Calculated properties

1. AgCuMgSiSe4 (I-4): GGA-PBEsol atomic volume 23.0 Å³/atom
2. AuFe2Zn (P4/mmm): GGA-PBEsol atomic volume 13.2 Å³/atom